NbFe2Pd8 (C2/m) was studied in DFT-HSE06, where its density of states within about 0.4 eV of the Fermi level equals 0.400 states/eV per atom, its spin polarisation near the Fermi level equals -11.46 % and its largest spin moment on one atom equals 3.546 μB.
PdPbS (Pca21) (on the lattice of PdSnS) was studied in DFT-r2SCAN, where its density of states within about 0.4 eV of the Fermi level equals 0.219 states/eV per atom, its shear modulus (Hill average) equals 41.64 GPa, its Young's modulus (Hill average) equals 112.3 GPa, its Poisson's ratio (Hill average) equals 0.349, its longitudinal speed of sound in a polycrystal equals 4.286 km/s and its transverse speed of sound in a polycrystal equals 2.066 km/s.
InAl$_3$As$_2$P$_2$ (P3m1) ([11$\bar{2}$0] axis strained uniaxially by -1.5%) was studied in DFT-HSE06, where its mean electron mass equals 0.35 electron masses.
Within DFT (LDA), Pb$_4$SiGe$_3$ (R3m) is found to have a density of states within about 0.2 eV of the Fermi level of 0.387 states/eV per atom.